| formula | space group | system | theory | remark | result | measured |
|---|---|---|---|---|---|---|
| SrYAgSe3 | Cmcm | S substituting for Se (5-fold site), 1 in 18 | HSE06 | - | theoretical widest gap near the Fermi level 2.220 eV; theoretical gap between filled and empty levels 2.220 eV | - |
| trigonal BiSrAsS₆ | P312, #149 | - | PET-OMAD-S (machine-learned potential) | doubtful: the cell and its end members may not have kept one structure | energy of mixing from SrBi2S6 and SrAs2S6 in the P-31m structure 11.35 meV/atom | - |
| tetragonal MnSr₂TeO₆(100) surface | I4/m, #87 | d_slab = 8.4 Å | r²SCAN+rVV10 | not the ground state | surface energy 1.00 J/m² | - |
| full-Heusler AuBa₂Sb(110) surface | - | d_slab = 11.5 Å | SevenNet-0 (machine-learned potential) | - | surface energy 0.32 J/m² | - |
| TlOsOCl₄ | - | As incorporated on the O sublattice in a sheet, 1 of 4 replaced | r2SCAN | - | density of states within about 0.4 eV of the Fermi level 0.447 states/eV per atom | - |
| rhombohedral ZnMg₅(101̄0) surface | R32, #155 | d_slab = 4.6 Å | PET-OMAD-S (machine-learned potential) | - | surface energy 0.79 J/m² | - |
| monoclinic Al₂Ga₂AgCu₃Te₈ | C2, #5 | - | HSE06 | - | mean distance from Cu to its 4 nearest neighbours 2.597 Å; mean distance from Ag to its 4 nearest neighbours 2.740 Å | - |
| tetragonal Ga₃RhCa(100) surface | I4mm, #107 | d_slab = 12.6 Å | LDA | doubtful: the cell's symmetry or starting geometry may have kept it from a lower structure | density of states within about 0.2 eV of the Fermi level 0.538 states/eV per atom | - |
| tetragonal Ga₅Co₄Rh(110) surface | P4/mmm, #123 | d_slab = 4.1 Å | HSE06 | - | theoretical band gap 0.00 eV | - |
| rhombohedral ordered In₀.₆Al₀.₄N | R3̄m, #166 | - | HSE06 | - | theoretical widest gap near the Fermi level 2.573 eV; theoretical gap between filled and empty levels 2.573 eV | In0.6Al0.4N (alloy, P63mc): optical gap 2.3 eV (film, 298 K, apparent gap, high residual carrier concentration, optical transmittance) |
| monoclinic Ag₂SeO₃ (silver(I) selenite) | P2₁/c, #14 | Ga incorporated on the Se sublattice, 1 of 8 replaced | LDA | doubtful: it includes the strain energy of another functional's geometry | substitution energy -1.53 eV | - |
| trigonal Ga₄In₂AsSb₅ | P3m1, #156 | Sn incorporated on the Sb sublattice (site 3 of 5), 1 of 15 replaced | PBEsol | doubtful: the moment doesn't fit the electron count, so bands are partly filled on this k-mesh | net spin moment of the cell 0.696 μB; largest spin moment on one atom 0.067 μB | - |
| orthorhombic CuAgCs₂O₄(010) surface | Amm2, #38 | d_slab = 5.2 Å | HSE06 | - | surface energy 0.11 J/m² | - |
| monoclinic ZnAg₂Si₂ | C2/m, #12 | - | HSE06 | - | density of states within about 0.4 eV of the Fermi level 0.266 states/eV per atom | - |
| orthorhombic Au₂Sc₃Mg | Pmc2₁, #26 | Sn incorporated on the Mg sublattice, 1 of 4 replaced | r2SCAN | - | density of states within about 0.4 eV of the Fermi level 0.611 states/eV per atom | - |
| trigonal Sn₃As₂S₆(101̄1) surface | P3̄, #147 | d_slab = 13.2 Å | PBEsol | - | theoretical smallest direct gap 1.192 eV | - |